We ran ωB97X-D3(BJ) on the RC for gas-phase oxidative addition of HI at Rh(Me-amd)(CO)2 (→ RhH(Me-amd)I(CO)2) (singlet; Me-amd: N,N'-dimethylacetamidinate) and found that its I-H distance (bond that the reaction breaks) is 1.69 Å, its I-H Mayer bond order (bond that the reaction breaks) is 0.78, its Rh-I distance (bond that the reaction forms) is 3.59 Å, its Rh-I Mayer bond order (bond that the reaction forms) is 0.17, its Rh-H distance (bond that the reaction forms) is 1.92 Å and its Rh-H Mayer bond order (bond that the reaction forms) is 0.17.